DFT (r2SCAN) gives tetragonal Sc2As [P4/nmm] a power reflection coefficient at 589 nm of 37.78 %, a refractive index at 589 nm of 2.787, an imaginary part of the refractive index at 589 nm of 1.891, a refractive index at 193 nm of 1.678 and an imaginary part of the refractive index at 193 nm of 2.112.

Experiment gives ZnSe0.5Te0.5 (alloy, F-43m) a band gap of 2.12 eV. B1WC gives rhombohedral ordered ZnSe0.5Te0.5 [R3m] a computed band gap of 1.40 eV.